| Formula | System | Theory | Remark | Result |
|---|---|---|---|---|
| amorphous In-Zn oxide (In:Zn = 2:1) | In atom (bonded to 6 O at 2.13 to 2.30 Å), defect-free, quenched sample 5 | LAK on r2SCAN geometries | such values missed their lab check, which had only other elements; a learned potential made the glass | ¹¹⁵In nuclear quadrupole coupling constant (C_Q) -109 MHz |
| non-crystalline In-Zn oxide of metal composition In:Zn = 1:2 | In atom (bonded to 4 O and 1 H; to 6 O without the defect; 1.77 Å from the defect) at an O vacancy holding one H (charge -1; as H on metal; the missing O was bonded to 3 In and 2 Zn; nearest metals In at 1.8 Å, Zn at 2.1 Å, In at 2.3 Å, In at 2.8 Å and Zn at 2.9 Å) | HSE06 on r2SCAN geometries | such values missed their lab check, which had only other elements; a learned potential made the glass; it may ionize in a larger cell; metals trap two of the electrons, and in HSE06 such forms are almost never as stable as charge +1 | ¹¹⁵In nuclear quadrupole coupling constant (C_Q) -415 MHz |
| non-crystalline In-Ga oxide of metal composition In:Ga = 1:1 | In atom (bonded to 5 O; 3.95 Å from the defect) at interstitial H (charge +1; as a hydroxyl; nearest metals Ga at 2.4 Å, Ga at 2.4 Å, In at 2.8 Å, In at 2.9 Å and Ga at 3.0 Å) | LAK on r2SCAN geometries | such values missed their lab check, which had only other elements; a learned potential made the glass; includes a lasting rearrangement of the glass; the sign means little, as η is near 1 | ¹¹⁵In nuclear quadrupole coupling constant (C_Q) -188 MHz |
| amorphous In2O3 | In atom (bonded to 4 O at 2.02 to 2.13 Å), defect-free, quenched sample 6 | LAK on r2SCAN geometries | such values missed their lab check, which had only other elements; a learned potential made the glass | ¹¹⁵In nuclear quadrupole coupling constant (C_Q) 175 MHz |
| In-Ga-Zn oxide (amorphous, 4:1:1 metal atomic ratio) | In atom (neighbours O at 2.05, 2.15, 2.33, 2.40 and 2.52 Å; H at 1.77 Å; nearest metal Zn at 3.18 Å; 1.77 Å from the defect) at an O vacancy holding one H (charge -1; as H on metal; the missing O was bonded to 2 In, 1 Ga and 1 Zn; nearest metals Zn at 2.0 Å, In at 2.2 Å, In at 2.3 Å, Ga at 2.5 Å and Ga at 3.3 Å) | LAK on r2SCAN geometries | such values missed their lab check, which had only other elements; a learned potential made the glass; it may ionize in a larger cell; metals trap two of the electrons, and in HSE06 such forms are almost never as stable as charge +1 | ¹¹⁵In nuclear quadrupole coupling constant (C_Q) -453 MHz; η$_{Q}$ 0.35 |
| non-crystalline In-Ga oxide of metal composition In:Ga = 2:1 | In atom (with a share of the trapped electrons; neighbours O at 2.17, 2.21, 2.23, 2.34 and 2.37 Å; nearest metal Ga at 3.08 Å; 1.86 Å from the defect) at an O vacancy (charge 0; the missing O was bonded to 2 In and 1 Ga; nearest metals Ga at 1.5 Å, In at 1.9 Å, In at 2.4 Å, In at 3.2 Å and Ga at 3.3 Å) | LAK on r2SCAN geometries | such values missed their lab check, which had only other elements; a learned potential made the glass | ¹¹⁵In nuclear quadrupole coupling constant (C_Q) 116 MHz; η$_{Q}$ 0.44 |
| non-crystalline In-Zn oxide of metal composition In:Zn = 5:1 | In atom (bonded to 5 O; 3.51 Å from the defect) at interstitial H (charge +1; as a hydroxyl; nearest metals Zn at 2.5 Å, In at 2.6 Å, In at 2.6 Å, In at 3.0 Å and Zn at 3.2 Å) | HSE06 on r2SCAN geometries | such values missed their lab check, which had only other elements; a learned potential made the glass | ¹¹⁵In nuclear quadrupole coupling constant (C_Q) 122 MHz |
| amorphous In-Ga-Zn oxide (In:Ga:Zn = 3:2:1) | In atom (bonded to 6 O; 3.41 Å from the defect) at interstitial H (charge +1; as a hydroxyl; nearest metals Ga at 2.4 Å, In at 2.6 Å, Ga at 2.7 Å, Ga at 3.1 Å and Ga at 3.2 Å) | DFT-r2SCAN | such values missed their lab check, which had only other elements; a learned potential made the glass; includes a lasting rearrangement of the glass | ¹¹⁵In nuclear quadrupole coupling constant (C_Q) 242 MHz; η$_{Q}$ 0.17 |
| In-Ga-Zn oxide (amorphous, 3:1:2 metal atomic ratio) | In atom (with a share of the trapped electrons; neighbours O at 2.12, 2.23, 2.33, 2.47 and 2.53 Å; nearest metal In at 3.02 Å; 4.18 Å from the defect) at interstitial H (charge -1; as a hydroxyl; nearest metals Zn at 2.4 Å, Zn at 2.5 Å, Ga at 2.9 Å, Ga at 3.2 Å and In at 3.3 Å) | DFT-r2SCAN | such values missed their lab check, which had only other elements; a learned potential made the glass; it may ionize in a larger cell; metals trap two of the electrons, and in HSE06 such forms are almost never as stable as charge +1; includes a lasting rearrangement of the glass | ¹¹⁵In nuclear quadrupole coupling constant (C_Q) -354 MHz; η$_{Q}$ 0.48 |
| In-Ga-Zn oxide (amorphous, 3:1:1 metal atomic ratio) | In atom (bonded to 5 O; to 6 O without the defect; 2.61 Å from the defect) at an O vacancy with one H 2.2 Å away (charge -1; as H on metal; the missing O was bonded to 4 In; the metals nearest to the vacant site are In at 1.8 Å, In at 2.0 Å, In at 2.4 Å, In at 2.6 Å and In at 3.7 Å) | HSE06 on r2SCAN geometries | such values missed their lab check, which had only other elements; a learned potential made the glass; it may ionize in a larger cell; metals trap two of the electrons, and in HSE06 such forms are almost never as stable as charge +1 | ¹¹⁵In nuclear quadrupole coupling constant (C_Q) -219 MHz |
| amorphous In-Ga-Zn oxide (In:Ga:Zn = 2:1:3) | In atom (bonded to 6 O at 2.08 to 2.35 Å), defect-free, quenched sample 4 | LAK on r2SCAN geometries | such values missed their lab check, which had only other elements; a learned potential made the glass | ¹¹⁵In nuclear quadrupole coupling constant (C_Q) 277 MHz |
| In-Ga-Zn oxide (amorphous, 10:1:1 metal atomic ratio) | In atom (neighbours O at 2.08, 2.10, 2.17, 2.19 and 2.23 Å; nearest metal Zn at 3.15 Å; 2.33 Å from the defect) at an O vacancy (charge +2; the missing O was bonded to 2 In and 1 Zn; nearest metals Zn at 1.9 Å, In at 2.2 Å, In at 2.3 Å, In at 3.2 Å and In at 3.5 Å) | HSE06 on r2SCAN geometries | such values missed their lab check, which had only other elements; a learned potential made the glass | ¹¹⁵In nuclear quadrupole coupling constant (C_Q) 238 MHz; η$_{Q}$ 0.31 |
| non-crystalline In-Ga oxide of metal composition In:Ga = 1:2 | In atom (bonded to 6 O; 3.08 Å from the defect) at interstitial H (charge -1; as a hydroxyl; nearest metals Ga at 2.4 Å, Ga at 2.4 Å, Ga at 2.5 Å, In at 2.6 Å and Ga at 3.1 Å) | HSE06 on r2SCAN geometries | such values missed their lab check, which had only other elements; a learned potential made the glass; metals trap two of the electrons, and in HSE06 such forms are almost never as stable as charge +1; includes a lasting rearrangement of the glass; the sign means little, as η is near 1 | ¹¹⁵In nuclear quadrupole coupling constant (C_Q) 245 MHz |
| In-Ga-Zn oxide (amorphous, 5:1:3 metal atomic ratio) | In atom (bonded to 5 O; 2.54 Å from the defect) at interstitial H (charge +1; as a hydroxyl; nearest metals Ga at 2.3 Å, In at 2.5 Å, Ga at 2.8 Å, In at 2.9 Å and Zn at 3.0 Å) | DFT-r2SCAN | such values missed their lab check, which had only other elements; a learned potential made the glass; includes a lasting rearrangement of the glass | ¹¹⁵In nuclear quadrupole coupling constant (C_Q) 209 MHz; η$_{Q}$ 0.76 |
| In-Ga-Zn oxide (amorphous, 2:3:1 metal atomic ratio) | In atom (bonded to 6 O at 2.08 to 2.37 Å), non-defective cell, melt-quench realization 6 | r2SCAN with semicore states | such values missed their lab check, which had only other elements; a learned potential made the glass | ¹¹⁵In nuclear quadrupole coupling constant (C_Q) -186 MHz |
| non-crystalline In-Ga oxide of metal composition In:Ga = 3:1 | In atom (bonded to 6 O; 3.05 Å from the defect) at interstitial H (charge +1; as a hydroxyl; nearest metals In at 2.5 Å, In at 2.7 Å, In at 2.9 Å, In at 3.0 Å and In at 3.1 Å) | DFT-r2SCAN | such values missed their lab check, which had only other elements; a learned potential made the glass; the sign means little, as η is near 1 | ¹¹⁵In nuclear quadrupole coupling constant (C_Q) -187 MHz; η$_{Q}$ 0.97 |
| amorphous InGaZnO$_{4}$ with a low mass density of 5.53 g cm⁻³ | In atom (bonded to 5 O; 3.46 Å from the defect) at interstitial H (charge +1; as a hydroxyl; nearest metals In at 2.5 Å, In at 2.6 Å, Ga at 2.9 Å, In at 3.2 Å and In at 3.5 Å) | LAK on r2SCAN geometries | such values missed their lab check, which had only other elements; a learned potential made the glass | ¹¹⁵In nuclear quadrupole coupling constant (C_Q) -138 MHz |
| In-Ga-Zn oxide (amorphous, 1:4:1 metal atomic ratio) | In atom (bonded to 6 O; 2.81 Å from the defect) at interstitial H (charge +1; as a hydroxyl; nearest metals Ga at 2.4 Å, Zn at 2.5 Å, In at 2.6 Å, In at 2.8 Å and Zn at 3.4 Å) | HSE06 on r2SCAN geometries | such values missed their lab check, which had only other elements; a learned potential made the glass; the sign means little, as η is near 1 | ¹¹⁵In nuclear quadrupole coupling constant (C_Q) -169 MHz |
| In-Ga-Zn oxide (amorphous, 1:1:2 metal atomic ratio) | In atom (bonded to 5 O; to 6 O without the defect; 2.33 Å from the defect) at an O vacancy (charge +2; the missing O was bonded to 2 In and 2 Zn; nearest metals Zn at 2.3 Å, In at 2.3 Å, In at 2.3 Å, Zn at 2.8 Å and Zn at 3.2 Å) | DFT-r2SCAN | such values missed their lab check, which had only other elements; a learned potential made the glass | ¹¹⁵In nuclear quadrupole coupling constant (C_Q) 248 MHz; η$_{Q}$ 0.37 |
| amorphous In-Zn oxide (In:Zn = 1:5) | In atom (bonded to 6 O; 3.86 Å from the defect) at two interstitial H from a split H2 (charge 0; as one H on metal and a hydroxyl; the metals nearest to either H are Zn at 1.7 Å, Zn at 1.7 Å, Zn at 2.3 Å, Zn at 2.4 Å and Zn at 2.6 Å) | DFT-r2SCAN | such values missed their lab check, which had only other elements; a learned potential made the glass | ¹¹⁵In nuclear quadrupole coupling constant (C_Q) 146 MHz; η$_{Q}$ 0.78 |